Computed values

Q: What does r²SCAN give for FeCo2PtNi4 in P4mm?
A: The electronic DOS in a window of about ±0.4 eV centered on the Fermi energy is 0.824 states/eV per atom, the spin polarization near E_F is -63.71 % and the maximum local spin moment is 3.086 Bohr magnetons.